Simulation summary

| crystal | space group | case | expt. | method | remark | work function [eV] |
|---|---|---|---|---|---|---|
| cubic Zn-Pb compound ZnPb (110) | #221 | 15.5 Å thick layer | - | RPBE | - | 3.81 |
| orthorhombic VCoSi (vanadium cobalt silicide) | #62 | (100) surface plane, 8.8 Å thick layer | - | DFT (PBEsol) | - | 4.92 |
| orthorhombic PtNiGeSi (010) | #26 | 11.8 Å thick layer | - | DFT (PBE) | - | 4.49 |
| HfMoSi | Pnma | (100) surface, 13.8 Å film | - | DFT (PBEsol) | - | 3.38 |
| ZrTiSi2 | Pmn21 | (100) surface, 5.6 Å film | - | DFT (PBE) | - | 3.87 |
| WMoS2Se2 | - | As substituting for Se (next to 1 Mo and 2 W) in a sheet, 1 in 12 | - | DFT (r2SCAN) | doubtful | 6.03 |
| orthorhombic Mo-Ag compound Mo4Ag (010) | #69 | 4.4 Å thick layer | - | DFT (PBE) | - | 4.39 |
| Bi2Sb2SeS3Te2 | - | neutral Te vacancy (next to 2 Bi and 4 Sb) in a sheet, 20-atom cell | - | DFT (PBE) | doubtful | 5.00 |
| cubic Cu (001) | #225 | 7.3 Å thick layer | work function 4.59 eV (fcc, single crystal, (001) face) | DFT (PBEsol) | - | 4.62 |
| monoclinic SnSiS2Te2 | #6 | atomically thin sheet, 3L | - | PBE+D3(BJ) | doubtful | 5.18 |
| TiGeSi | F222 | (110) surface, 8.4 Å film | - | DFT-LDA | - | 4.25 |
| AlCu | - | (10-10) film, about 7 Å thick ({211} on the underlying cubic axes), with Ni for the outermost Cu | - | DFT (PBE) | - | 4.29 |
| rhombohedral Hf3ZrCN3 (11-20) | #160 | 8.1 Å thick layer | - | DFT (r2SCAN) | - | 3.14 |
| monoclinic CrPSe4 | #12 | atomically thin sheet, 2L | - | rev-vdW-DF2 | - | 5.38 |
| BaSi2 (barium silicide) | - | (11-20)-oriented film, thickness ~10 Å, Y replacing the outermost Ba atoms | - | DFT (PBEsol) | - | 4.34 |
| orthorhombic Pb3S2Se (001) | #71 | 19.0 Å thick layer | - | DFT-LDA | - | 4.28 |